Calculated properties

When gas-phase SiH4 activation by RuH2(PF3)3 through oxidative addition to yield RuH3(SiH3)(PF3)3 is calculated with ωB97X-D3(BJ) (remark: an atom bridges the metal and another atom in the product; the path may end in a higher isomer of the product), the silicon–hydrogen distance across the broken bond in the product is 3.94 angstrom, the Mayer bond order (MBO) of the cleaved Si–H bond in the product is 0.00, the distance between the newly bonded Ru and Si atoms in the product is 2.49 angstrom, the Mayer's bond order for the new ruthenium-silicon bond in the reaction product is 0.60, the distance between the newly bonded Ru and H atoms in the product is 1.63 angstrom and the Mayer's bond order for the new ruthenium-hydrogen bond in the reaction product is 0.81.